## Cu2IBr (space group I-42d)
HSE results
calculated band gap: 2.46 eV

## α′-Ag3In (space group Pm-3m)
r²SCAN results
energy of formation: -0.04 eV per atom

## CN2Zn (space group R3m)
HSE results
remark: without LO-TO splitting
top optical phonon: 2303 cm⁻¹

## Cd3GeSr (space group I4mm)
r²SCAN results
volume: 24.8 Å³ per atom

## Sr3Rh4Sn4 (space group I-43m)
phonons alone in PBEsol, at 300 K results
mean free path of electrons at 300 K: 5.2 nm

## KSr3Cu4 (space group P-6m2)
r²SCAN results
phonon-limited resistivity at 300 K along the best direction: 10.45 μΩ cm
ratio of the highest to the lowest resistivity by direction: 1.25
phonon-limited resistivity at 77 K by Ziman's formula in r2SCAN: 2.20 μΩ cm
rise of the phonon-limited resistivity with temperature at 300 K in r2SCAN: 0.35 % per K
Drude lifetime of the electrons at 300 K in r2SCAN: 28.7 fs
plasma energy in r2SCAN: 3.90 eV

## LaLuPbS4 (space group Pnma)
DD-r²SCANH with spin-orbit coupling results
excess of the least direct gap over the band gap by DD-r2SCANH: 0.12 eV

## Sc5Tl3 (space group P63/mcm)
GGA-PBEsol results
volume: 23.2 Å³ per atom